Calculated properties

| Crystal | Symmetry | System | Theory | Remark | Result | measured |
|---|---|---|---|---|---|---|
| Cu4ZnAl | C2/m | - | r²SCAN | - | electronic DOS in a window of about ±0.2 eV centered on the Fermi energy 0.255 states/eV per atom | - |
| Au2Cu13 | #2 | Pd at the Au position, substitution level 1/4 | GGA-PBEsol | - | electronic DOS in a window of about ±0.4 eV centered on the Fermi energy 0.303 states/eV per atom | - |
| Ca5Zn4Ge | - | slab model of the (110) surface, roughly 10 angstroms thick, using the ordered phase's crystallographic axes, outermost calcium atoms replaced by lithium | GGA-PBEsol | - | vacuum work function 3.27 eV | - |
| RbReO4 | I41/a | - | PBE0 | - | calculated largest eigenvalue gap in the neighborhood of the Fermi level 6.601 eV; calculated E_LUMO − E_HOMO 6.601 eV | - |
| (010)-oriented BaPt2GeBi surface | #11 | t_film = 7.0 Å | r²SCAN | - | surface energy σ 0.68 J m-2 | - |
| AlP | P42/mnm | - | HISS | - | calculated smallest valence-to-conduction band gap at the same k-point 2.943 eV | AlP (cubic, F-43m): smallest direct gap 3.6 eV (4.2 K, at Γ point) |
| Ca5TaN4F2 | #38 | neutral vacant N site (5-fold site), 36-atom supercell, referenced to the pure elements | r2SCAN+SOC | doubtful: it includes the strain energy of another functional's geometry | defect formation energy 3.47 eV | - |
| Hf3TaS2Te6 | P2/m | - | rVV10 | - | bulk modulus B 30 GPa | - |